Simulation summary

Na3TaI2F6 (space group P-3) / r2SCAN+rVV10 / magnetic moment per atom 0.00 μ_B/atom
WB$_{4}$ (space group P6$_{3}$/mmc) / r2SCAN / magnetic moment per atom 0.00 μ_B/atom
SrPd (space group Pm-3m) / r2SCAN+rVV10 / bulk modulus B 50 GPa
BiTh2N2 (space group I4/mmm), (105) surface / r2SCAN+rVV10 / surface energy γ 1.20 J m⁻²
ThCuSi (space group P6$_{3}$/mmc) / r2SCAN / magnetic moment per atom 0.16 μ_B/atom
AcGaO$_{3}$ (space group R-3c) / r2SCAN / E$_{f}$ -2.96 eV atom⁻¹
Nd$_{2}$Ni$_{2}$Ga (space group Immm) / r2SCAN / calculated density 8.05 g/cm³ / energy above the convex hull of competing phases 1 meV/atom / D(E$_{F}$) 0.70 per eV per atom
Th$_{3}$RhIr$_{2}$Sn$_{3}$ (space group P-6m2) / r2SCAN / magnetic moment per atom 0.00 μ_B/atom
ordered USb$_{1.5}$As$_{0.5}$ (space group P-4m2) / r2SCAN / magnetic moment per atom 0.00 μ_B/atom
C-polar (111) surface of zinc-blende SiC with a mixed monolayer (⅓ CN, ⅔ H) under an applied strain of +0.8% / PBEsol / ΔE$_{graft}$ 0.0246 eV per site
TmPaO$_{4}$ (space group P4/mmm) / r2SCAN / E$_{f}$ -4.06 eV atom⁻¹
Si: silicon with 1 B, 1 O and 1 H added, and 2 Si removed, structure 7891ae / PBEsol / energy change from the start -0.20 eV
K$_{2}$HgSiO$_{4}$ (space group C2) / r2SCAN / hole self-trapping energy 0.42 eV / depth of the in-gap state of the self-trapped hole 1.17 eV
CsPt (space group R-3m) / optB86b-vdW / magnetic moment per atom 0.00 μ_B/atom
ordered BaTe$_{0.5}$Se$_{0.5}$ (space group R-3m) / r2SCAN+rVV10 / calculated density 5.06 g/cm³ / energy above the convex hull of competing phases 12 meV/atom / cohesive energy 4.66 eV atom⁻¹
monoclinic LaTaO$_{4}$ (space group P2$_{1}$/c) / r2SCAN / magnetic moment per atom 0.00 μ_B/atom